rev-vdW-DF2 gives the OH(a) → H(a) + O(a) dissociation step on the Ni/Si-terminated NiSi(111) facet (remark: not checked against measurements) a ΔE of reaction with adsorbates at infinite separation of -0.51 eV.
r2SCAN+rVV10//rev-vdW-DF2 gives Al(N(CH3)2)Cl2* decomposition to Al(N(CH3)2)Cl* + Cl* over the Al/Ir-terminated (110) surface of IrAl (remark: this method puts whole depositions too far uphill) a ΔE of reaction with adsorbates at infinite separation of 0.01 eV.
optB88-vdW//rev-vdW-DF2 predicts that CH2C(CH)CH2* dissociation to CH2C(CH)CH* + H* over the Ru/Si-terminated CsCl-type RuSi(110) slab (remark: not checked against measurements) has a ΔE of reaction with adsorbates at infinite separation of 0.64 eV.
rev-vdW-DF2 predicts that the reaction RuCp(CO)2* → RuCp(CO)* + CO* on Ru(0001) (remark: this method puts whole depositions too far uphill) has a ΔE of reaction with adsorbates at infinite separation of -0.06 eV.
RPBE//r2SCAN+rVV10 gives the etch step (*O)3Si(CF3) + HF(g) + H2O(g) → (*O)2SiF(CF3) + *OH + H2O(g) (HF breaking the Si-O back bond, with H2O as the proton's relay) on α-cristobalite SiO2(101) with 4.9 single silanols per nm² (1.63 nm² cell) (remark: not checked against measurements; the product is barely a minimum) a ΔE_rxn from isolated reactants to adsorbed products (before desorption) of 1.16 eV.
optB88-vdW//rev-vdW-DF2 gives the reaction Al(acac)* → Al* + acac* on Al/Sc-terminated Al3Sc(111) (acac: acetylacetonate) (remark: this method puts whole depositions too far uphill) a ΔE of reaction with adsorbates at infinite separation of -0.13 eV.
r2SCAN+rVV10 predicts that the reaction GaCl3(g) → GaCl2* + Cl* (dissociative adsorption) at two neighbouring rebonded atoms at a step's foot (bare Si and bare Si) on otherwise H-covered Si(001)-2×1 with rebonded SB steps (4.73 nm² cell) (remark: not checked against measurements) has an energy of the product relative to the separated reactants of -3.08 eV.
RPBE//r2SCAN+rVV10 predicts that the reaction O-H* + O-Hf(OMe)3* → (O)2Hf(OMe)2* + MeOH (later ligand exchange; following O-H* + Hf(OMe)4 → O-Hf(OMe)3* + MeOH; the grafted Hf is bonded to two O of the surface) on hydroxylated monoclinic HfO2(-111) with 2.3×10¹⁴ cm⁻² terminal and 2.3×10¹⁴ cm⁻² bridging OH groups (1.31 nm² surface cell) (remark: not checked against measurements) has a reaction energy to the separated products of 2.78 eV, an energy of reaction to the separated products, best of the sites examined of 1.26 eV, a reaction energy ΔE before by-product desorption, products adsorbed of 2.05 eV and a desorption energy of the gaseous product of 0.73 eV.
rev-vdW-DF2 predicts that H atom transfer from adsorbed SiHCl3 to the Si-terminated (112) surface of tetragonal WSi2, leaving SiCl3* (remark: not checked against measurements) has a ΔE of reaction with adsorbates at infinite separation of -1.30 eV.
RPBE//rev-vdW-DF2 gives I atom transfer from adsorbed AlCl2I to the Al-terminated θ-CuAl2(001) surface, leaving AlCl2* (remark: this method puts whole depositions too far uphill) a ΔE of reaction with adsorbates at infinite separation of 0.05 eV.
optB88-vdW//rev-vdW-DF2 predicts that the decomposition of chemisorbed or physisorbed CH3OH to surface-bound CH2OH and H on Co/Si-terminated CoSi2(110) (remark: not checked against measurements) has a ΔE of reaction with adsorbates at infinite separation of 0.07 eV.
optB88-vdW//r2SCAN+rVV10 gives the reaction [C6H13S]* + MoCl5 → Cl* + [C6H13S]MoCl4 at a full inhibitor layer of hexanethiol (bound by HexSH → C6H13S* + ½ H2; 5.6 per nm²), less one molecule per cell, on bare TiN(100) (1.78 nm² cell) (remark: not checked against measurements) an energy of the separated products relative to the separated reactants of 0.00 eV.
RPBE//r2SCAN+rVV10 predicts that the reaction C (adatom) + Si (top layer) → C (top layer) + Si (adatom) (an adatom's exchange into the top layer) on clean Si0.5Ge0.5(001)-(2×1) strained to Si (−2.0%) (2.36 nm² surface cell) (remark: not checked against measurements; one random arrangement of the alloy) has a reaction energy (ΔE_rxn) of -0.37 eV.
RPBE//rev-vdW-DF2 predicts that the reaction SiI3OCH(CH2N(CH3)2)(CH3)* → dmap* + SiI3* on Si-terminated NiSi2(111) (dmap: 1-dimethylamino-2-propoxide) (remark: not checked against measurements) has a ΔE of reaction with adsorbates at infinite separation of -0.94 eV.
optB88-vdW//rev-vdW-DF2 gives the H-transfer step from adsorbed CHCHCHCCCHO to the Ir(211) surface, CHCHCHCCCHO* → CCHCHCCCHO* + H* (remark: not checked against measurements) a ΔE of reaction with adsorbates at infinite separation of -0.18 eV.
rev-vdW-DF2 gives the elementary step *BO → *B + *O on Mo(111) (remark: not checked against measurements) a ΔE of reaction with adsorbates at infinite separation of 0.33 eV.